First-principles data

crystal, system, functional, remark, result
amorphous In-Ga-Zn-O (In:Ga:Zn = 5:1:6), "O atom (bonded to 2 In and 2 Zn at 1.95 to 2.31 Å), quenched, defect-free, sample ID 6", r²SCAN, such values missed their lab check; a learned potential made the glass, ¹⁷O QCC (C_Q) -2.93 MHz; asymmetry parameter η of the electric field gradient tensor 0.82
amorphous gallium zinc oxide with an atomic Ga:Zn ratio of 1:5, "O atom (bonded to 4 Zn; to 5 Zn without the defect; 3.02 Å from the defect) at interstitial H (charge +1; as a hydroxyl; nearest metals Zn at 2.5 Å, Zn at 2.5 Å, Zn at 2.6 Å, Zn at 2.8 Å and Zn at 2.9 Å)", LAK on r²SCAN geometries, such values missed their lab check; a learned potential made the glass; includes a lasting rearrangement of the glass, ¹⁷O QCC (C_Q) -2.48 MHz
amorphous In-Ga-Zn-O (In:Ga:Zn = 10:1:1), "O atom (bonded to 4 In; 2.68 Å from the defect) at interstitial H (charge -1; as H on metal; nearest metals In at 1.7 Å, In at 2.0 Å, In at 3.1 Å, In at 3.5 Å and Ga at 3.7 Å)", HSE06 on r²SCAN geometries, such values missed their lab check; a learned potential made the glass; usually not the lowest form at this charge, ¹⁷O QCC (C_Q) 2.04 MHz
amorphous gallium zinc oxide with an atomic Ga:Zn ratio of 2:1, "O atom (bonded to 2 Ga and 1 Zn; 3.58 Å from the defect) at an O vacancy holding one H (charge +1; as H on metal; the missing O was bonded to 2 Ga and 1 Zn; nearest metals Ga at 1.6 Å, Zn at 2.4 Å, Ga at 2.4 Å, Ga at 3.1 Å and Ga at 3.1 Å)", LAK on r²SCAN geometries, such values missed their lab check; a learned potential made the glass, ¹⁷O QCC (C_Q) 5.21 MHz